Computed values

crystal	space group	case	theory	remark	result
InGaZnO4 (IGZO)	P2/m	Va_In-Sn_In associate, Ga/Zn row ordering, q = -1, S = 1/2, one In site coordinated by 6 O (mean 2.19 Å) and another by 6 O (mean 2.19 Å), approximate point group C1	HSE06	-	total gallium spin population 0.00 electrons; total indium spin population -0.01 electrons; total oxygen spin population 1.00 electrons; total tin spin population 0.00 electrons; total zinc spin population 0.01 electrons
the reaction CH4* → CH3* + H* on W(110)	-	-	r2SCAN+rVV10//rev-vdW-DF2	not checked against measurements	reaction energy with each species adsorbed separately -1.15 eV
non-crystalline In–Ga–Zn oxide with [In]:[Ga]:[Zn] = 2:1:1	-	O atom (of a hydroxyl; neighbours In at 2.20 Å (which has 5 O), In at 2.27 Å (6 O), In at 2.42 Å (6 O); H at 0.970 Å; 0.97 Å from the defect) at interstitial H (charge +1; as a hydroxyl; nearest metals In at 2.6 Å, In at 2.7 Å, In at 2.7 Å, Zn at 2.8 Å and Ga at 3.2 Å), broadened by 1 eV, energy scale aligned to the experimental peak of ZnO	r2SCAN with half a core hole	not checked against measurements; a learned potential made the glass	X-ray absorption cross-section σ at O K-edge peak 1 of 4 1.14 Mb; X-ray absorption cross-section σ at the 2nd of 4 O K-edge peaks 0.81 Mb; absolute height of the 3rd of 4 oxygen K-edge absorption peaks 1.00 Mb; cross section at the 4th of 4 maxima in the O K-edge XANES 0.61 Mb
gaseous PbI3	-	name: lead triiodide	ωB97M-V//ωB97X-D3(BJ)	-	change in cation energy upon geometry optimization from the neutral structure (cation rearranges) -1.11 eV; ΔE for anion relaxation from the neutral equilibrium structure -0.61 eV
gas-phase ion-pair formation e⁻ + Mn(iPr-amd) → Mn⁺ + iPr-amd⁻ + e⁻	-	iPr-amd: N,N'-diisopropylacetamidinato	r2SCAN-D4//ωB97X-D3(BJ)	not checked against measurements	0 K thermochemical threshold energy 8.32 eV
non-crystalline In–Ga–Zn oxide with [In]:[Ga]:[Zn] = 1:4:1	-	In atom (neighbours O at 2.14, 2.15, 2.17, 2.19, 2.22 and 2.39 Å; nearest metal Ga at 3.04 Å; 4.05 Å from the defect) at an O vacancy holding two H (charge +1; as H2; the missing O was bonded to 1 In and 2 Ga; nearest metals Ga at 2.1 Å, In at 2.5 Å, Ga at 2.6 Å, Ga at 2.9 Å and Ga at 3.4 Å)	r2SCAN	not checked against measurements; a learned potential made the glass; this method's Ga and In couplings were 30 to 70% too small in two measured radicals; the isotropic part lacks core polarization; this form is never the stable one in HSE06	isotropic hyperfine constant A_iso of ¹¹⁵In 59.4 MHz; ¹¹⁵In hyperfine coupling tensor principal component (smallest in magnitude) 58.9 MHz; principal hyperfine parameter Aii of ¹¹⁵In (second largest in magnitude) 59.4 MHz; strongest principal hyperfine coupling to the indium-115 nucleus 59.8 MHz
clean Si(100)-p(2×2) with buckled dimers	-	surface Si atom (bonded to 3 Si, and to C of the adsorbate; 0.3 Å below the adsorbate-free surface's top heavy atom; one of 2 alike) beside intact adsorbed aniline, areal coverage of 0.85 per square nanometer	r2SCAN+rVV10	-	bond distance R(Si–Si) 2.38 Å; Si–C(ads) bond length 2.00 Å
hydroxylated anatase TiO2(001), with 4.7 terminal OH per nm²	-	Ti atom (in Cl2HOTi; bonded to O and 2 Cl, and to 2 O of the surface) of the adsorbed product of the step O-TiCl3* + H2O → O-TiCl2(OH)* + HCl (earlier: TiCl4 binds at O-H and loses Cl as HCl), coverage 0.78 per nm²	HSE06 ΔSCF on r2SCAN+rVV10 geometries	not checked against measurements; the real surface's full reconstruction is left out; the product may have lower forms; less sure, as electrons probably drifted into a level that the hole pulls down; less sure for a transition metal in a compound	Ti 2p3/2 core-level shift with respect to Ti bound to 4 Cl atoms in gaseous TiCl4 -1.28 eV
fourth transition state in the aqueous cleavage of the Si-N bond of Si(NHSiH3)2F-NHSiH3 (a cluster model of silicon nitride) by water (helped by NH4⁺)	-	3 further explicit waters, etchant at 1 mol/L, associative path; at this point: Si-N breaks	B3LYP-D4/C-PCM	-	internuclear distance of the scissile Si–N bond to the leaving group 2.585 Å; absolute value of the imaginary frequency 94 cm^-1
amorphous ternary oxide containing indium and zinc in a mole ratio of 1 to 3	-	18 In atoms, defect-free quenched configuration #3	r2SCAN	not checked against measurements; a learned potential made the glass	σ of the initial-state In 1s CLS over atoms 0.21 eV; lowest initial-state In 1s BE shift relative to the site average -0.39 eV; maximum ΔEB(In 1s) (initial-state, relative to the atoms' mean) 0.43 eV
amorphous HfO2 with 6.7 OH per 100 Å² of surface	-	reaction Ru(tmm)(CO)3 → Ru(tmm)(CO)2* + CO (Ru(tmm)(CO)3 = tricarbonyl(trimethylenemethane)ruthenium) at a full inhibitor layer of ethanol (bound by EtOH + OH* → C2H5O* + H2O; 5.9 per nm²), less one molecule per cell,, cell footprint 1.19 nm², gas pressure set to 10 Pa	transition-state theory on ωB97M-V//r2SCAN+rVV10	not checked against measurements; one patch of a glass that a learned potential made; with estimated vibrations	activation energy of the reaction from the adsorbed state, from the local Arrhenius slope at 250 °C 2.23 eV; log10 of the first-order rate constant for reaction of the adsorbed species, in s⁻¹, at 250 °C -8.3; log kb (base 10, backward reaction, s⁻¹) at 250 °C 9.9; activation energy from the local Arrhenius slope for gaseous product desorption at 250 °C 0.37 eV; common logarithm of k_des in s⁻¹ for the volatile product at 250 °C 10.3; log10 of the reactive sticking coefficient at 250 °C -19.9
α-cristobalite SiO2(101) with 4.9 single Si-OH groups per nm²	-	reaction O-H* + VOCl3 → O-VOCl2* + HCl (first ligand exchange), 1.63 nm² slab cell	transition-state theory on r2SCAN+rVV10	this method missed its lab check on barriers	log10 of the reaction rate per free site in s⁻¹ from the gas at 1 Torr and 100 °C -0.9; log10 of the reaction rate per free site in s⁻¹ from the gas at 1 Torr and 200 °C -0.7; log10 of the reaction rate per free site in s⁻¹ from the gas at 1 Torr and 300 °C -0.6; log10 of the reaction rate per free site in s⁻¹ from the gas at 1 Torr and 400 °C -0.4; common logarithm of the rate constant in s⁻¹ for the adsorbed reactant to cross the barrier at 100 °C 5.2; common logarithm of the rate constant in s⁻¹ for the adsorbed reactant to cross the barrier at 200 °C 6.6
SiCl3N(C(CH3)(NCH3))(CH3)* → SiCl2N(C(CH3)(NCH3))(CH3)* + Cl* on the Ni/Si-terminated NiSi(111) surface	-	-	harmonic transition-state theory on rev-vdW-DF2	this method missed its lab check on barriers	log10 kb (s⁻¹ per site, unit coverages) at 300 °C -9.3; log10 of the reaction probability per incident gas molecule at 300 °C -3.5
gas-phase reaction WCl2(NMe2)4 → WCl2(NMe2)3 + NMe2	-	-	a collision-limit estimate on ωB97M-V//PBE0-D3(BJ)	not checked against measurements	log₁₀ of the upper-bound high-pressure-limit rate coefficient in s⁻¹ at 200 °C 1.8; log₁₀ of the upper-bound high-pressure-limit rate coefficient in s⁻¹ at 300 °C 4.9; log₁₀ of the upper-bound high-pressure-limit rate coefficient in s⁻¹ at 400 °C 7.1
NiBi2	C2/m	r2SCAN structure, axes b < c < a	r2SCAN	-	average carrier speed at the Fermi level 6.16 ×10⁵ m/s
amorphous Si3N4	-	reaction Si-N + H2S → Si-SH + H-N of one molecule with one Si-N bond, mean over 3 typical bonds	PBE0-D3(BJ) on r2SCAN+rVV10 geometries	the same calculation in r2SCAN+rVV10 missed its lab check on reaction energies; a learned potential made the glass; many such bonds gave no path; at some sites the attacked bond doesn't fully break	energy change on reaction, starting from the free gas and the gas-free glass (negative when favoured) 2.37 eV
α-gallium oxide	-	Cu_i, each chemical potential set to the energy per atom of the pure element	HSE06	a lower state may be missing; not checked against measurements	midgap formation energy 2.25 eV; q minimizing the formation energy E_f(q) at EF = Eg/2 above the VBM 2 e; defect formation energy at the valence band maximum (q = +3) -3.50 eV; defect formation energy at the valence band maximum (q = +2) -2.39 eV; defect formation energy at the valence band maximum (q = +1) 0.41 eV
amorphous In-Ga-Zn oxide (In:Ga:Zn = 3:2:1)	-	In atom (bonded to 6 O at 2.12 to 2.56 Å), defect-free, quenched sample 1	r2SCAN	such values missed their lab check, which had only other elements; a learned potential made the glass; the sign means little, as η is near 1	indium-115 quadrupolar coupling C_Q 145 MHz; electric field gradient asymmetry parameter 0.90
first transition state in the aqueous cleavage of the Si-O bond of Si(OH)3-OAl(OH)2(H2O) (a cluster model of a silicate of Al) by HF	-	3 further explicit waters, etchant at 1 mol/L, associative path; at this point: Si-F forms and 2 H transfers	B3LYP-D4/C-PCM	-	internuclear distance of the scissile Si–O bond to the leaving group 1.627 Å; absolute value of the imaginary frequency 297 cm^-1; forming Si–F bond distance 1.899 Å; angle between the forming bond and the leaving-group bond 89 degrees
Ta(NH3)F2(ads) on nitrogen-terminated ε-TaN(10-11)	-	-	rev-vdW-DF2	this method missed its lab check	formation energy ΔEf with respect to solid tantalum and gaseous HF, NH3 and H2 -4.91 eV
gaseous CoF2	-	name: cobalt difluoride	ωB97M-V without VV10//ωB97X-D3(BJ)	not checked against measurements	isotropic static electronic polarizability 3.31 Å^3
LaRu4B4	P42/n	after r2SCAN structural relaxation	HSE06	-	average carrier speed at the Fermi level 2.71 ×10⁵ m/s
a (110) superlattice of perovskite SrTiO3 and LaScO3	-	1 and 1 cation planes in turn, stress-free	LDA	not checked against measurements	ΔEf w.r.t. 0.5 SrTiO3 + 0.5 LaScO3 (both perovskite) 35.6 meV per formula unit
the gas-phase dissociation CCl3Br → CCl3 + Br	-	-	CCSD(T)//ωB97X-D3(BJ)	not checked against measurements	bond dissociation energy D_0 2.26 eV
gas-phase dissociative electron attachment e⁻ + Ru(acac)2(CO) → Ru(acac)(CO)⁻ + acac	-	acac: acetylacetonato	r2SCAN-D4//ωB97X-D3(BJ)	not checked against measurements; a ground state's spin is unsure	0 K thermochemical threshold energy 2.57 eV
amorphous Ga-Zn oxide (Ga:Zn = 5:1)	-	O atom (bonded to 2 Ga and 2 Zn at 1.86 to 2.14 Å), defect-free, quenched sample 1	r2SCAN	such values missed their lab check; a learned potential made the glass	nuclear quadrupole coupling constant C_Q of ¹⁷O -2.10 MHz; electric field gradient asymmetry parameter 0.74
gas-phase EI fragmentation pathway BCl2Br + e⁻ → BCl2 + Br⁺ + 2e⁻	-	-	PBE0-D3(BJ)//ωB97X-D3(BJ)	not checked against measurements	0 K thermochemical threshold energy 15.98 eV
the reaction CO2* → CO* + O* on Si-terminated hexagonal MoSi2(10-11)	-	-	RPBE//rev-vdW-DF2	-	Ea,app (from the gas-phase reactant) 0.51 eV
GaF3(01-12) + 1 GaF3 unit	-	reaction Ga(hfac)3* → Ga(hfac)3(g) at the added Ga atom (originally bonded to 6 F), lateral cell area of 2.01 nm²	RPBE//r2SCAN+rVV10	not checked against measurements; a state may be metastable	desorption energy of the etching product -1.75 eV
regular Si atom (as a self-trapping site) near the interface of monoclinic HfO2(001) on amorphous SiO2	-	z = 0.6 Å into a-SiO2 (z = 0 at interface 1), bonding neighbors: 4 O	TASK	one site in one model; a metastable level in HSE06; the carrier is trapped on other atoms nearby; the same calculation in HSE06 missed its lab check	(+2/+1) charge transition level above the VBM of monoclinic HfO2 0.41 eV; (+1/0) charge transition level above the VBM of monoclinic HfO2 0.34 eV; (0/-1) charge transition level above the VBM of monoclinic HfO2 5.38 eV
gaseous B(NCO)3⁺	-	doublet, cation of: tris(isocyanato)borane	ωB97X-D3(BJ)	-	shortest center-to-ligand B-N distance 1.370 Å; longest B(center)–N(ligand) distance 1.454 Å; smallest nitrogen–boron–nitrogen angle 104 degrees; widest N–B–N angle 131 degrees
Si0.5Ge0.5(100)-(2×1) with one H per dimer atom	-	etch step (*Ge)2SiF2 + HF(g) → (*Ge)SiF3 + *GeH (HF breaking the Si-Ge back bond; once the site has reacted with 1 HF), initial Si site coordination: 2 F at 1.60/1.60 Å + 2 Ge at 2.37/2.37 Å, A_cell = 1.22 nm²	HSE06-D3(BJ)//r2SCAN+rVV10	r2SCAN+rVV10 missed its lab check on barriers; a lower path may exist; one random arrangement of the alloy	E(TS) − E(adsorbed state) 1.57 eV; ETS relative to the separated reactants 1.33 eV; reverse reaction barrier 2.27 eV